First-principles data

When Co-doped Σ5 (210)[001] symmetric tilt grain boundary in fcc Rh (substitutional at Rh site, 6.19 solute atoms/nm²) is calculated with LDA + Landauer transport (remark: the same calculation in r2SCAN missed its lab check on pure metals' clean boundaries; what a magnetic solute adds depends strongly on the functional; may not be converged), the excess specific resistance relative to the clean boundary is 0.14 fΩ m², the resistance-area product is 0.457 fΩ m², the mean electron reflectivity is 51.7 % and the Landauer conductance per unit cross-sectional area is 1.133 ×10¹⁵ S/m².

We ran RPBE//r²SCAN+rVV10 on the reaction MeSH → CH3S* + H* (MeSH = methanethiol) on clean molybdenum (110) surface (surface cell area 1.12 nm²) (remark: not checked against measurements) and found that its energy of the adsorbed products relative to the separated reactants is -2.44 eV.

We ran r2SCAN meta-GGA on the asymmetric 52.2° grain boundary (5 -11 3)/(-5 -9 7) (Σ31) in fcc Al and found that its circumradius of the largest empty Delaunay sphere through the nuclei is 2.25 Å.

We ran HSE06 + Boltzmann transport with a constant mean free path on CuLaGe2 (space group Cmcm) (crystal structure from r2SCAN, cell edges c, a, b in order of increasing length) (remark: the same calculation in r2SCAN missed its lab check; the mean Hall coefficient's sign depends on the scattering that is assumed; so anisotropic that a polycrystal's value can lie far from the mean) and found that its apparent carrier concentration from the magnitude of the mean Hall coefficient at 295 K is 8.42 ×10²² cm⁻³ and its Hall mobility at 295 K divided by the mean free path in nm is 0.285 cm2/V·s.

When B atoms randomly occupying interstitial sites in ruthenium (space group P63/mmc) (N_defects/N_sites = 6.2/100) is calculated with DFT (PBEsol), the N(EF) is 0.78 states/(eV atom).

When a Zn atom (bonded to 4 O; 2.34 Å from the defect) at an O vacancy holding one H (charge -1; as H on metal; the missing O was bonded to 1 In and 2 Ga; nearest metals Ga at 1.5 Å, Zn at 1.6 Å, Zn at 2.3 Å, Ga at 2.5 Å and Ga at 3.0 Å) in amorphous InGaZnO4 is calculated with r2SCAN meta-GGA (remark: not checked against measurements; a learned potential made the glass; metals trap two of the electrons, and in HSE06 such forms are almost never as stable as charge +1; without the cell's charged background, about 0.2 eV higher per unit of positive charge; with the core hole its sign may differ), the ΔEB(Zn 1s, initial state) with respect to the pristine-film Zn average is 0.65 eV and the change in the atom's initial-state Zn 1s binding energy on introducing the defect is 0.27 eV.

We ran r²SCAN+rVV10 on rescaled rev-vdW-DF2 geometries on Mg in place of one Al atom 2.2 Å below the Al/Rh-terminated RhAl(110) surface (remark: the same calculation in rev-vdW-DF2 missed its lab check on pure metals) and found that its substitution energy of Mg for Al relative to bulk Mg and bulk Al is 1.08 eV and its segregation energy E_seg with respect to the same type of site at a depth of 4.3 Å (negative if this site is favoured) is 0.22 eV.

When Mg-doped polar orthorhombic ZrO2 (Pca2₁) with Mg on 3.12% of cation sites and charge-compensating vacancies on 1.56% of O sites (biaxially strained (-1%) (111) film, single Zr31MgO63 SQS, coherent polarization reversal through the tetragonal structure) is calculated with r²SCAN+rVV10, the mean anion displacement relative to the cations is 0.550 Å and the mean effective charge of an anion over its switching displacement is -1.97 e.

When the gas-phase dissociation Mo(C4H6)(CO) → Mo(C4H6) + CO (ligand: butadiene) is calculated with CCSD(T)//ωB97X-D3(BJ) (remark: not checked against measurements; some of this molecule's thresholds have a large triples correction; a ground state's spin is unsure), the BDE(0 K) is 2.18 eV.

We ran LC-ωPBE-D3(BJ)/SMD//B3LYP-D4 with no outer waters on the aqueous conversion of [Ba(C2H4O7P2)(H2O)6]²⁻ (distorted capped square antiprismatic, singlet, ligand bound by 3 phosphoryl O, protonated at alcohol O) to [Ba(C2H4O7P2)(H2O)5]²⁻ (dodecahedral, singlet, ligand bound by 3 phosphoryl O, protonated at alcohol O) (balanced by liquid water; ligand, in any protonation state: 1-hydroxyethane-1,1-diphosphonate) (remark: not checked against measurements) and found that its standard Gibbs free energy change at 25 °C is 9.9 kJ mol⁻¹.

When the reaction BH2* → BH* + H* (decomposition of an adsorbed fragment; the group's H moves to a surface Ge atom that is three or more bonds from its site, and its B atom bonds to a surface Ge atom that is two bonds from its site) at the two atoms of one dimer (Ge-BH2 and Ge-H) on clean Ge(001)-(2×1) apart from the reaction site (2.56 nm² supercell) is calculated with rev-vdW-DF2//r²SCAN+rVV10 (remark: not checked against measurements; a state with two lone dangling bonds may have a lower, spin-polarized form; the surface rearranged as it relaxed), the ΔE_rxn is 0.60 eV.

When the gas-phase reaction AlH2Br → AlH + HBr is calculated with ωB97M-V//PBE0-D3(BJ) (remark: this method missed its lab check), the reaction enthalpy ΔrH at T = 298 K is 269.1 kJ mol⁻¹.